DFT results

## gas-phase reaction Si2H6 → SiH3SiH + H2
optB88-vdW//PBE0-D3(BJ) results
remark: not checked against measurements
reaction enthalpy Δ$_r$H at T = 298 K: 222.9 kJ/mol

## MoOCl$_4$ + AlI$_3$ → MoOCl$_3$I + AlClI$_2$ (gas-phase ligand exchange)
CCSD(T)//ωB97X-D3(BJ) results
remark: not checked against measurements
enthalpy change of the reaction at 298 K: -15.7 kJ/mol

## the gas-phase reaction SiH2F2 → SiHF2 + H
r²SCAN-D4//PBE0-D3(BJ) results
remark: not checked against measurements
reaction enthalpy Δ$_r$H at T = 298 K: 382.0 kJ/mol

## gas-phase reaction In(NMe2)3 → InH(NMe2)2 + MeN=CH2
r²SCAN-D4//PBE0-D3(BJ) results
remark: not checked against measurements
reaction enthalpy ΔH$_r$ at T = 298 K: 81.6 kJ/mol

## gas-phase reaction GaH2(OEt) → GaH2(OH) + C2H4
CCSD(T)//PBE0-D3(BJ) results
remark: not checked against measurements
reaction enthalpy ΔH$_r$ at T = 298 K: 48.9 kJ/mol

## gas-phase oxidative addition Ru(PhEt) + HI → RuH(PhEt)I, PhEt: ethylbenzene
r²SCAN-D4//ωB97X-D3(BJ) (ωB97X-V for some structures) results
remark: the same calculation in ωB97M-V missed its lab check on transition metals' reaction enthalpies
enthalpy change of the reaction at 298 K: -292.0 kJ/mol

## gas-phase reaction SiCl2F2 → SiClF2 + Cl
PBE0-D3(BJ) results
reaction enthalpy Δ$_r$H at T = 298 K: 468.2 kJ/mol
ΔS$_{reaction}$ (T = 298 K, P = 1 bar): 147 J/(mol K)

## gas-phase reaction Ru(tmm)(CO)3 → Ru(tmm)(CO)2 + CO, tmm: trimethylenemethane
ωB97M-V//PBE0-D3(BJ) results
remark: this method missed its lab check
reaction enthalpy Δ$_r$H at T = 298 K: 177.1 kJ/mol

## gas-phase reaction CoCp(CO) + Si(OH)(OSiH3)3 → CoH(OSi(OSiH3)3)Cp(CO), second reactant: a molecular model of a lone silanol; surface modeled: silica
ωB97M-V//ωB97X-D3(BJ) results
remark: not checked against measurements
enthalpy change of the reaction at 298 K: 5.4 kJ/mol
Gibbs free energy change for the reaction at 100 °C and 1 bar: 93.5 kJ/mol
Gibbs free energy change for the reaction at 200 °C and 1 bar: 117.5 kJ/mol
Gibbs free energy change for the reaction at 300 °C and 1 bar: 141.5 kJ/mol
Gibbs free energy change for the reaction at 400 °C and 1 bar: 165.4 kJ/mol

## reaction of Zn(C$_2$H$_5$)$_2$ with HCOOH to form Zn(C$_2$H$_5$)(HCOO) and C$_2$H$_6$ in the gas phase
ωB97M-V//ωB97X-D3(BJ) results
enthalpy change of the reaction at 298 K: -135.4 kJ/mol
Gibbs free energy change for the reaction at 100 °C and 1 bar: -127.1 kJ/mol
Gibbs free energy change for the reaction at 200 °C and 1 bar: -124.8 kJ/mol
Gibbs free energy change for the reaction at 300 °C and 1 bar: -122.3 kJ/mol
Gibbs free energy change for the reaction at 400 °C and 1 bar: -119.8 kJ/mol

## gas-phase reaction BiH2(OH) → BiH + H2O
ωB97M-V//PBE0-D3(BJ) results
remark: not checked against measurements; spin-orbit coupling is treated only roughly
reaction enthalpy ΔH$_r$ at T = 298 K: -8.9 kJ/mol
Δ$_r$G (298 K, 1 bar): -44 kJ/mol
Δ$_r$G (500 K, 1 bar): -68 kJ/mol
Δ$_r$G (700 K, 1 bar): -91 kJ/mol

## the gas-phase ligand exchange ZrF4 + AlI3 → ZrF3I + AlFI2
CCSD(T)//ωB97X-D3(BJ) results
remark: not checked against measurements
enthalpy change of the reaction at 298 K: 1.9 kJ/mol

## gas-phase reaction P(NHMe)3 → PH(NHMe)2 + HN=CH2
r²SCAN-D4//PBE0-D3(BJ) results
remark: not checked against measurements
reaction enthalpy ΔH$_r$ at T = 298 K: 134.0 kJ/mol

## gas-phase reaction cyclo[CH(CH3)CH2CH2CH2CH2] → cyclo[C(CH3)CH2CH2CH2CH2] + H
rev-vdW-DF2//PBE0-D3(BJ) results
remark: not checked against measurements
reaction enthalpy Δ$_r$H at T = 298 K: 383.3 kJ/mol

## reaction of AlH(CH$_3$)$_2$ with CH$_3$OH to form Al(CH$_3$O)(CH$_3$)$_2$ and H$_2$ in the gas phase
ωB97M-V//ωB97X-D3(BJ) results
enthalpy change of the reaction at 298 K: -132.1 kJ/mol
Gibbs free energy change for the reaction at 100 °C and 1 bar: -117.0 kJ/mol
Gibbs free energy change for the reaction at 200 °C and 1 bar: -112.9 kJ/mol
Gibbs free energy change for the reaction at 300 °C and 1 bar: -109.1 kJ/mol
Gibbs free energy change for the reaction at 400 °C and 1 bar: -105.5 kJ/mol

## gas-phase reaction Al(hfac)Cl2 → Al(hfac)Cl + Cl, hfac: hexafluoroacetylacetonate
ωB97M(2)//PBE0-D3(BJ) results
remark: not checked against measurements
reaction enthalpy Δ$_r$H at T = 298 K: 440.8 kJ/mol

## gas-phase reaction AlH2(NEt2) → AlH + HNEt2
r²SCAN-D4//PBE0-D3(BJ) results
remark: not checked against measurements
reaction enthalpy ΔH$_r$ at T = 298 K: 227.5 kJ/mol

## gas-phase reaction Ga(NiPr2)3 → GaH(NiPr2)2 + iPrN=CMe2
PBE0-D3(BJ) results
remark: not checked against measurements
reaction enthalpy ΔH$_r$ at T = 298 K: 86.1 kJ/mol
entropy of reaction, ΔS$_{rxn}$ (T = 298 K, P = 1 bar): 227 J/(mol K)

## bimolecular gas-phase abstraction step H + RhCl3 → RhCl2 + HCl
ωB97M-V//ωB97X-D3(BJ) results
remark: this method missed its lab check on transition metals' reaction enthalpies; a ground state's spin is unsure
enthalpy change of the reaction at 298 K: -244.7 kJ/mol
Gibbs free energy change for the reaction at 100 °C and 1 bar: -255.6 kJ/mol
Gibbs free energy change for the reaction at 200 °C and 1 bar: -258.2 kJ/mol
Gibbs free energy change for the reaction at 300 °C and 1 bar: -260.5 kJ/mol
Gibbs free energy change for the reaction at 400 °C and 1 bar: -262.7 kJ/mol

## the gas-phase reaction CH3C(O)CHCO → OCCHCO + CH3
CCSD(T)//PBE0-D3(BJ) results
remark: not checked against measurements
reaction enthalpy Δ$_r$H at T = 298 K: 351.8 kJ/mol

## the gas-phase protolysis TaCl5 + CH3CH(CH3)OH → Ta(CH3CH(CH3)O)Cl4 + HCl
ωB97M-V//ωB97X-D3(BJ) results
remark: this method missed its lab check on transition metals' reaction enthalpies
enthalpy change of the reaction at 298 K: -45.9 kJ/mol
Gibbs free energy change for the reaction at 100 °C and 1 bar: -39.5 kJ/mol
Gibbs free energy change for the reaction at 200 °C and 1 bar: -37.0 kJ/mol
Gibbs free energy change for the reaction at 300 °C and 1 bar: -34.4 kJ/mol
Gibbs free energy change for the reaction at 400 °C and 1 bar: -31.7 kJ/mol

## gas-phase reaction TiF4 + H2S → TiF3(SH) + HF
ωB97M-V//PBE0-D3(BJ) results
remark: not checked against measurements
reaction enthalpy ΔH$_r$ at T = 298 K: 88.3 kJ/mol
Δ$_r$G (298 K, 1 bar): 83 kJ/mol
Δ$_r$G (500 K, 1 bar): 80 kJ/mol
Δ$_r$G (700 K, 1 bar): 76 kJ/mol

## gas-phase formation of PtHCl(CO)2 and AlH2Cl from PtCl2(CO)2 and AlH3 via ligand exchange
PBE0-D3(BJ)//ωB97X-D3(BJ) results
remark: not checked against measurements
enthalpy change of the reaction at 298 K: -137.9 kJ/mol

## gas-phase reaction AlFI2 → AlF + I2
optB88-vdW//PBE0-D3(BJ) results
remark: not checked against measurements
reaction enthalpy Δ$_r$H at T = 298 K: 292.5 kJ/mol

## gas-phase reaction ZnMe(NMe2) → ZnHMe + MeN=CH2
PBE0-D3(BJ) results
remark: not checked against measurements
reaction enthalpy ΔH$_r$ at T = 298 K: 112.0 kJ/mol
entropy of reaction, ΔS$_{rxn}$ (T = 298 K, P = 1 bar): 141 J/(mol K)

## gas-phase reaction AlH(CH3)I → Al(CH3) + HI
PBE0-D3(BJ) results
remark: the same calculation in ωB97M-V missed its lab check
reaction enthalpy Δ$_r$H at T = 298 K: 263.9 kJ/mol
ΔS$_{reaction}$ (T = 298 K, P = 1 bar): 112 J/(mol K)

## gas-phase reaction Mo(PhEt)2 → Mo(cyclo[C(CH2)CHCHCHCHCH])(PhEt) + CH3, PhEt: ethylbenzene
ωB97M(2)//PBE0-D3(BJ) results
remark: not checked against measurements
reaction enthalpy Δ$_r$H at T = 298 K: 335.4 kJ/mol

## gas-phase reaction PH2(NHtBu) → PH2(NH2) + Me2C=CH2
ωB97M(2)//PBE0-D3(BJ) results
remark: not checked against measurements
reaction enthalpy ΔH$_r$ at T = 298 K: 74.4 kJ/mol

## the gas-phase reaction Al(N(CH3)2)2Cl → Al(N(CH3)2)(CH3N)Cl + CH3
ωB97M-V//PBE0-D3(BJ) results
remark: not checked against measurements
reaction enthalpy Δ$_r$H at T = 298 K: 364.1 kJ/mol

## the gas-phase reaction Zr(N(CH3)2)3Cp → Zr(CH3NCH2)(N(CH3)2)Cp + HN(CH3)2
optB88-vdW//PBE0-D3(BJ) results
remark: not checked against measurements
reaction enthalpy Δ$_r$H at T = 298 K: 208.4 kJ/mol

## gas-phase reaction SiH2I2 → SiHI2 + H
CCSD(T)//PBE0-D3(BJ) results
remark: not checked against measurements
reaction enthalpy Δ$_r$H at T = 298 K: 364.1 kJ/mol

## gas-phase reaction ZnI2 + H2O → ZnI(OH) + HI
ωB97M-V//PBE0-D3(BJ) results
remark: not checked against measurements
reaction enthalpy ΔH$_r$ at T = 298 K: 110.1 kJ/mol
Δ$_r$G (298 K, 1 bar): 105 kJ/mol
Δ$_r$G (500 K, 1 bar): 101 kJ/mol
Δ$_r$G (700 K, 1 bar): 96 kJ/mol